Computed values

crystal	symmetry	case	method	remark	maximum zone-center phonon frequency (no LO-TO splitting) [cm^-1]
chalcopyrite cadmium germanium phosphide	I-42d, #122	-	PBEsol	without LO-TO splitting	377
Sn<sub>3</sub>STe<sub>2</sub>	P-3m1, #164	-	PET-OMAD-S (machine-learned potential)	without LO-TO splitting	172
AgCu2Sn	P-6m2	-	PBEsol	without LO-TO splitting	272
B1 scandium arsenide	-	ε<sub>biax</sub> = +2.4% in the (001) plane, all other strains zero	MACE-MPA-0 (machine-learned potential)	without LO-TO splitting	218
CsK<sub>2</sub>P	Fm-3m, #225	-	PET-MAD-S 1.6+D3(BJ) (machine-learned potential)	without LO-TO splitting	138
LiScS<sub>2</sub>	R-3m, #166	-	PBEsol	without LO-TO splitting	366
PtCuAl	P3m1	-	r2SCAN	without LO-TO splitting	351
Li<sub>2</sub>AuGe	F-43m, #216	-	PET-OMAD-S (machine-learned potential)	without LO-TO splitting	385
Li<sub>2</sub>RhAl	F-43m, #216	at the lattice parameters of Li<sub>2</sub>AgAl	PET-OMAD-S (machine-learned potential)	without LO-TO splitting	376
D022 titanium trialuminide	I4/mmm, #139	at 6 GPa	PET-OMat-S (machine-learned potential)	without LO-TO splitting	372
CdCl<sub>2</sub> (cadmium(II) chloride)	R-3m, #166	-1.2% isotropic strain within the (0001) plane	PBE+D3(BJ)	without LO-TO splitting	228
BaTiF6	R-3m	-	PBEsol	without LO-TO splitting	607
PbFCl-type SrFBr	-	-	PBEsol	without LO-TO splitting	288
TiN (titanium mononitride)	-	-3.6% [110] uniaxial strain, lateral dimensions fixed	MEAM (force field)	without LO-TO splitting	599
YRu<sub>2</sub>P<sub>2</sub>	I4/mmm, #139	-	PET-OMAD-S (machine-learned potential)	without LO-TO splitting	450
fluorite-type platinum dialuminide	-	at 4.5 GPa	LDA	without LO-TO splitting	319